fluorosilicate glass (SiOF) with 7% F (modelled as Si36F8O68), reaction Si-F + H2S → Si-SH + HF of one molecule with one Si-F bond, at one 1.58 Å bond picked for a low transition state, with the attacked Si bonded to 1 F and 3 O, and the leaving F to 1 Si by PBE0-D3(BJ) on r²SCAN+rVV10 geometries (remark: not checked against measurements; the glass is a bond-switching model) => encounter complex energy relative to the infinitely separated molecule and glass -0.51 eV
amorphous In-Ga-Zn oxide (In:Ga:Zn = 3:2:1), O atom (bonded to 2 In and 1 Ga; 2.98 Å from the defect) at interstitial H (charge -1; as H on metal; nearest metals In at 1.8 Å, Ga at 2.4 Å, Ga at 2.9 Å, In at 2.9 Å and Zn at 3.0 Å) by r2SCAN meta-GGA (remark: such values missed their lab check; a learned potential made the glass; usually not the lowest form at this charge) => ¹⁷O quadrupole coupling C_Q (eQV_zz/h) 5.43 MHz, quadrupolar asymmetry 0.82
Rh(CH2CHCHCH2)Cp adsorbed on Rh(111) precovered with 7.6 CO per nm², periodic surface cell of 1.57 square nanometres by rev-vdW-DF2 => d_min(Rh_ads-Rh_surf) 2.59 Å, minimum adsorbate–surface C–Rh distance 2.13 Å, longest Rh–C bond in the adsorbed species 2.52 Å, largest C-C bond length inside the adsorbate 1.49 Å, Rh–H bond length in the adsorbate 1.93 Å
GaN (wurtzite), Ca content 16.7% and Zr content 16.7% of cation sites, (0001) film, biaxial strain ε = +2%, one Ga₃₂Ca₈Zr₈N₄₈ quasirandom cell, no domain walls by DFT-LDA (remark: not checked against measurements) => stress-form piezoelectric constant (e33) 2.16 C/m², stress-form piezoelectric constant (e31) -0.45 C/m², stress-form piezoelectric constant (e15) -0.20 C/m², piezoelectric stress constant e31,f of a clamped thin film -1.72 C/m²
TaN (tantalum nitride) (P6̄2m, #189), Pᵢ center, P kicks out one N and occupies its site, PH₃ and H₂ partial pressures of 1 bar each, neglecting compound formation by r²SCAN+rVV10 on rescaled r²SCAN geometries (remark: not checked against measurements; the small cell strains the interstitial, raising its energy) => log10 of the equilibrium concentration of dissolved P in atoms per host atom at 100 °C -62.0, log10 of the equilibrium concentration of dissolved P in atoms per host atom at 400 °C -34.1, log10 of the equilibrium concentration of dissolved P in atoms per host atom at 800 °C -21.0
oxygen at an interstitial site near the junction of orthorhombic-phase Hf₀.₅Zr₀.₅O₂(100) and amorphous Al₂O₃, 4.7 Å into the orthorhombic Hf0.5Zr0.5O2 from interface 2, bonded to 1 Hf + 2 Zr at charge 0, bonded to 2 Hf + 2 Zr at charge -2, Fermi level at the VBM of orthorhombic Hf0.5Zr0.5O2, against O2 molecules by HISS (remark: one site in one model; the defect moves or rebonds away from this site; its depth differs with its charge; not checked against measurements) => E_f (q = -1) 5.12 eV, E_f (q = -2) 7.39 eV
amorphous ternary oxide containing indium and gallium in a mole ratio of 2 to 1, O atom (bonded to 3 In and 1 Ga at 1.95 to 2.36 Å), quenched structure 7, no defects by r²SCAN with semicore states (remark: such values missed their lab check; a learned potential made the glass) => ¹⁷O quadrupole coupling C_Q (eQV_zz/h) 2.16 MHz
Mo(110) (clean surface), Cl atom (in Cl3Ta; bonded to Ta, and to 2 Mo of the surface) of reacted TaCl5 (split into Cl3Ta (on Mo) and 2 × Cl (on Mo)), adsorption density 0.89 nm⁻² by r²SCAN ΔSCF on r²SCAN+rVV10 geometries (remark: not checked against measurements; other products may be lower) => ΔE_B(Cl 2p3/2) + Φ(adsorbate-free surface), relative to the average over 5 Cl bonded to Ta in gaseous TaCl₅ -1.83 eV, initial-state part of the Cl 2p3/2 shift (relative to Cl bonded to Ta in gaseous TaCl5, a mean over 5 such atoms, after adding the adsorbate-free surface's work function) 0.77 eV, final-state (screening) part of the Cl 2p3/2 shift (relative to Cl bonded to Ta in gaseous TaCl5, a mean over 5 such atoms, after adding the adsorbate-free surface's work function) -2.60 eV
beta-Si3N4 (P63/m), Al on Si's site next to Si on N's site, charge +1, spin 1/2, on the N site with 3 Si at a mean 1.73 Å, about C1 symmetry, nucleus: Si with 4 N at 1.71 to 1.76 Å, 4.13 Å from the atom with the most spin by PBEsol on HSE06 geometries (remark: this charge is never the stable one) => net spin within the atom's Voronoi cell 0.009 electrons
reaction ZrCp2Cl* + Al(CH3)3Cl* → Zr(CH3)Cp2Cl* + Al(CH3)2Cl* on Al-terminated D023-ZrAl3(110) by harmonic transition-state theory on RPBE//rev-vdW-DF2 (remark: a lower minimum lies just before the saddle; only an estimate, as no saddle converged) => log10 k_fwd (s⁻¹ per site, unit coverages) at 200 °C 0.6, log10 k_fwd (s⁻¹ per site, unit coverages) at 300 °C 2.6, log10 k_fwd (s⁻¹ per site, unit coverages) at 400 °C 4.1
amorphous In-Ga-Zn oxide (In:Ga:Zn = 1:2:1), O atom (bonded to 2 In and 1 Ga at 1.85 to 2.18 Å), defect-free, quenched sample 5 by LAK on r²SCAN geometries (remark: such values missed their lab check; a learned potential made the glass) => ¹⁷O quadrupole coupling C_Q (eQV_zz/h) 2.60 MHz
WC (tungsten carbide) (P6̄m2, #187), B bound to the W vacancy, B at a site neighboring 2 C by r²SCAN+rVV10 on rescaled r²SCAN geometries (remark: not checked against measurements) => vacancy trapping energy of interstitial boron neglecting zero-point energy (positive when trapping is favorable) 1.89 eV, B–vacancy binding energy (relative to interstitial B, positive for attraction, with r2SCAN ZPE correction) 1.91 eV
Zr diffusion along the coincidence interface of Cu(111) with C-terminated 3C-SiC(-1-1-1), 13:9 surface unit cells, twist angle 13.9°, in-plane strain in SiC of -1.4% and -1.4% by RPBE (remark: the same calculation in r2SCAN missed its lab check; an idealized interface) => E_m of the substitutional Zr–Cu vacancy pair along [1̄01] 1.43 eV, E_m of the substitutional Zr–Cu vacancy pair along [12̄1] 1.43 eV
hexagonal La2O3 (P-3m1), Hf on La's site next to Y on La's site, charge 0, spin 1/2, about C1 symmetry by DD-PBE0 on HSE06 geometries => total spin population on the Hf atoms 0.00 electrons, total spin population on the La atoms 0.48 electrons, total spin population on the O atoms 0.45 electrons, total spin population on the Y atoms 0.07 electrons
polar orthorhombic (Pca21) Hf0.5Zr0.5O2, (101) film at -1% biaxial strain, one quasi-random Hf16Zr16O64 cell, uniform polarization reversal through the tetragonal structure by r²SCAN+rVV10 (remark: this method missed its lab check; real films switch at far lower fields) => forward intrinsic coercive field (maximum-slope estimate from the switching path) 15.0 MV/cm, intrinsic switching field from the maximum slope of the energy path, backward 15.2 MV/cm
CH₃ on the Al-terminated (100) surface of RuAl precovered with 22.3 Ru/nm², periodic surface cell of 1.07 square nanometres by optB88-vdW//rev-vdW-DF2 (remark: the same calculation in rev-vdW-DF2 missed its lab check on clean surfaces; the surface itself rearranges; the layer rearranges into a lower form than its reference; the layer is metastable) => chemisorption or physisorption energy (negative if bound) -2.76 eV, change in E_ads with respect to the pristine surface (positive = less strongly bound) -0.38 eV
an extra Rh atom in amorphous GeO2, charge 0, mean over cells by DD-PBE0 on r²SCAN geometries (remark: not checked against measurements; a learned potential made the glass) => diffusion barrier for 10 Å of travel starting at the global-minimum site 1.85 eV
α-cristobalite SiO₂(101) with a single-silanol surface concentration of 4.9 × 10¹⁴ cm⁻², reaction Ga-O-H* + SiMe3(NMe2) → Ga-O-SiMe3* + HNMe2 (next cycle's ligand exchange; following O-H* + GaMe3 → O-GaMe2* + CH4 and then O-GaMe2* + H2O → O-GaMe(OH)* + CH4 and then O-GaMe(OH)* + H2O → O-Ga(OH)2* + CH4; the grafted Ga is bonded to one O and one OH of the surface), computational cell spanning 1.63 nm^2 by rev-vdW-DF2//r²SCAN+rVV10 (remark: r2SCAN+rVV10 missed its lab check on barriers; a higher saddle may lie on the way; the barrier may be largely the molecule's release from another site; the starting surface has a lower form) => E_act (adsorbed reactants → TS) 1.22 eV, barrier height measured from the separated reactants -0.11 eV, reverse barrier height measured from the adsorbed product state 0.90 eV
trisilylamine adsorbed on hydroxylated monoclinic HfO2(-111), with 2.3 terminal OH, 2.3 bridging OH and 2.3 H2O per nm², molecular adsorbate, areal density 0.76 nm⁻² by r²SCAN+rVV10 => surface deformation energy 2.46 eV, adsorbate contribution to the deformation energy 3.03 eV, ΔE_int of the deformed adsorbate and slab -6.23 eV, ΔE_c,nl on adsorption (nonlocal dispersion term) -0.65 eV
Pt(111) (clean surface), Cl atom (bonded to 3 Pt of the surface) of reacted Si2Cl6 (split into Cl3Si (on Pt), Cl2Si (on Pt) and Cl (on Pt)), adsorption density 0.94 nm⁻² by RPBE ΔSCF on r²SCAN+rVV10 geometries (remark: its lab check passed, but had no case like this; other products may be lower) => Cl 2p3/2 binding energy (referenced to the Fermi level, calibrated to one measured line) 198.41 eV
O-vacancy–2H complex near the interface of a HfO₂ overlayer on Si(001), d = 1.1 Å from interface 1 (upper Si(001)/a-HfO₂ interface) into amorphous HfO₂ by HSE06 hybrid DFT (remark: one site in one model; a metastable level; this method missed its lab check) => E_t − E_v (+1/0), Si 0.16 eV
Ag (Fm3̄m, #225), substitutional Os on the Ag site at the (111) intrinsic stacking fault by RPBE on r²SCAN geometries (remark: not checked against measurements; this method finds another magnetic state) => E_seg at the site nearest the fault plane, negative for binding 0.044 eV, E_seg at the most stable site near the fault, negative for binding 0.002 eV
O vacancy in the interfacial region of orthorhombic HfO₂(100) on amorphous SiO₂, site in the amorphous SiO₂ film, 2.1 Å off interface 2, CN = 2 (Si) by TASK (remark: one site in one model; one charge is only metastable; the same calculation in HSE06 missed its lab check) => E(+1/0) − E_v, orthorhombic HfO₂ -0.01 eV
hexagonal wurtzite Ga₀.₆₇Sc₀.₃₃N(0001) slab between the Si-terminated (111) surfaces of two CoSi₂ electrodes shorted together, 8 cation planes thick, ordered alloy (minority cations in zigzag chains), epitaxially strained fluorite-structure CoSi₂, ideally abrupt interfaces, single polar domain by PBEsol on r²SCAN+rVV10 geometries (remark: the same calculation in HSE06 missed its lab check) => electron Schottky barrier height with polarization pointing away from the interface 0.66 eV, Schottky barrier for electrons Φ_Bn (P toward the contact) 1.22 eV, hole barrier height for polarization directed away from the interface 2.39 eV, E_F − E_V at the interface that the polarisation points towards 1.83 eV
substitutional Ni at the Σ5(310)[001] symmetric tilt grain boundary in fcc Cu, uniaxial tensile strain along the GB normal at 0 K with fixed transverse dimensions, one nickel atom per 0.20 nm² of GB, bicrystal of 40 sites, 3.6 Å wide at its narrowest, 12 Å between GBs by RPBE (remark: not checked against measurements; the boundary hardly binds this guest, so it's unlikely to reach this coverage; too small to tell from the scatter between runs) => relative change in theoretical tensile strength from the clean GB -0.7 %
bare GeO₂(110) in the rutile structure, ordered monolayer of the thiol C6H6S (R-SH → RS* + H*, R = phenyl, H* on a surface anion), grafting density 3.74 molecules/nm², 2 per simulation cell by rev-vdW-DF2 (remark: this kind of calculation missed its lab check; sensitive to the slab's thickness; such changes were mostly too negative) => Φ_coated − Φ_uncoated (step in E_vac at zero band bending) -1.90 eV
Si–C bond breaking by OH⁻ ions in aqueous solution for Si(OH)₃–CH₂F, a cluster model of an unexposed or plasma-treated low-k dielectric film, associative pathway, 3 additional explicit waters, etchant concentration 1 mol/L by r²SCAN-D4/SMD//B3LYP-D4 (remark: this method missed its lab check) => Gibbs free energy of association of the separated reactants into the reactant complex at 25 °C -18.4 kJ mol⁻¹, free energy of the Si–O bond-forming transition state TS1 relative to the isolated reactants at 25 °C 28.5 kJ mol⁻¹, Gibbs free energy change for forming the intermediate adduct from the separated reactants at 25 °C 4.4 kJ mol⁻¹, G_rel(TS2) at 25 °C (Si–C bond rupture and H transfer, separated reactants = 0) 88.0 kJ mol⁻¹, G_rel of the product complex (25 °C, reference: infinitely separated reactants) -122.3 kJ mol⁻¹
4H-SiC (P63mc), Sc on Si's site next to interstitial F, in its lowest form at each charge by HSE06 hybrid DFT (remark: not checked against measurements) => (+1/0) charge transition level above the VBM at -1.5% hydrostatic volume change 0.486 eV, (+1/0) charge transition level above the VBM at +1.5% hydrostatic volume change 0.440 eV, defect level E(+1/0) − E_v, (001) biaxial strain of -2% 0.443 eV, defect level E(+1/0) − E_v, (001) biaxial strain of +2% 0.339 eV, (+1/0) charge transition level above the VBM at -1% strain under uniaxial stress along [100], most favorable defect orientation 0.413 eV, (+1/0) charge transition level above the VBM at +1% strain under uniaxial stress along [100], most favorable defect orientation 0.424 eV
amorphous SiOCN network in which 11% of the atoms are hydrogen (simulation cell Si₄₀O₄₀N₁₈C₁₀H₁₄), reaction Si-C + CH3OH → Si-OCH3 + H-C of one molecule with one Si-C bond, at one 1.86 Å bond picked as typical, with the attacked Si bonded to 2 O, 1 N and 1 C, and the leaving C to 2 H and 2 Si at angles of 109°, 110° and 112° to the bond, at the transition state by r²SCAN+rVV10 (remark: the glass is a bond-switching model) => imaginary frequency (rest of the glass fixed) 528 cm⁻¹, internuclear distance r between the attacked silicon and the leaving carbon 2.13 Å, Si–O_mol distance at the attacked Si 1.92 Å, distance between the O of the molecule and the transferred H 1.45 Å, distance of the transferred hydrogen atom from the leaving carbon atom 1.21 Å
SiO2 on Si0.75Ge0.25(001) strained to Si, Ge atom (bonded to 1 H at 1.68 Å, 2 Si at 2.35 to 2.36 Å and 1 Ge at 2.41 Å; bonded to the added H; 7.4 Å into the Si0.75Ge0.25 from the interface) at interstitial H (charge +1; 8.1 Å into the Si0.75Ge0.25 from the interface) in a stack by HSE06 ΔSCF (remark: atoms' shifts narrowly missed their lab check; one small model of the interface; the alloy is an ordered stand-in) => Ge 2p chemical shift relative to the same atom in the absence of the defect 1.07 eV
reaction Al(CH3CH(CH2)CH3)2(iPr-amd)* → Al(CH3CH(CH2)CH3)2* + iPr-amd* on Al/Cu-terminated θ-CuAl2(101), iPr-amd: N,N'-diisopropylacetamidinate by harmonic transition-state theory on RPBE//rev-vdW-DF2 (remark: the surface itself rearranges) => log10 of the reverse rate constant in s⁻¹ at 300 °C, per site at unit coverages 3.7, log10 of the reaction probability per incident gas molecule at 300 °C -21.4
rutile MgF2 (P42/mnm), interstitial Ru by G0W0@r²SCAN + r²SCAN relaxation energies (remark: a lower state may be missing; less sure for a partly filled d or f shell; an unsure finite-size correction; the host's gap may be too narrow; not converged with the cell's size; not checked against measurements) => triple donor level (+3/+2) above E_v 4.82 eV, double donor level (+2/+1) above E_v 6.48 eV